[r2SCAN] Fe5Si3 (P6_3/mcm, No. 193), Ir_Fe center (8-fold site), 1 in 20 (remark: doubtful: the cells may differ in a second way, such as a distortion that only some of them made, so their differences needn't come from the stated change): lattice constant a = 6.727 Å, lattice constant c = 4.719 Å, mean distance from the doped site to its 8 nearest neighbours = 2.440 Å, change in volume per atom = 1.917 %
[BEEF-vdW] CuAg2SiS4 (I-4, No. 82), Sb_Si center, 1 in 4: substitution energy = 1.48 eV
[DD-RSH-CAM] AuBa2P (I4/mmm, No. 139): computed band gap = 0.87 eV
[r2SCAN] In8Te5SeS2, sheet: computed band gap = 1.68 eV
[r²SCAN+D3(BJ)-ATM] wurtzite-derived Mg2PN3, Re_Mg center, 1 in 16: net spin moment of the cell = 3 μB
[HSE06] Ru6NbTi5 (Immm, No. 71), neutral N_i center, 24-atom cell, from the pure elements (remark: doubtful: it includes the strain energy of another functional's geometry): formation energy = -0.39 eV
[r2SCAN] Cu2Ca2Sr (P4/mbm, No. 127), Hf_Sr center, 1 in 6: substitution energy = 0.81 eV
[HSE06] VCaAs2O8 (C2/m, No. 12), (100) surface plane, 4.0 Å film: electron affinity = 6.17 eV
[WC] BiSF (P3m1), sheet, 2 layers: computed smallest direct gap = 1.141 eV
[r²SCAN+SOC] SnCa2Se4 (Pbam, No. 55): computed smallest direct gap = 0.571 eV
[DSH] Au3NbTe4 (P-43m), Se substituting for Te, 1 in 16: computed widest gap near the Fermi level = 1.699 eV, computed gap between filled and empty levels = 1.699 eV
[MS-PBEl] Al5Ga (P-3m1, No. 164), In_Ga center, 1 in 4: substitution energy = 0.53 eV
[r2SCAN] GaAgCs2Cl6 (Fm-3m, No. 225), (110) surface plane, 14.3 Å film: computed band gap = 1.90 eV
[PBEsol] rock-salt TiN (Fm-3m, No. 225): density of states within about 0.4 eV of the Fermi level = 0.402 states/eV per atom
[RS-DDH] zinc-blende AlP: computed widest gap near the Fermi level = 2.401 eV, computed gap between filled and empty levels = 2.401 eV [expt.: band gap 2.43 eV (zincblende, 300 K, indirect)]
[r2SCAN] KAsF6 (R-3m), (11-20) surface, 15.0 Å film: ionization potential = 10.02 eV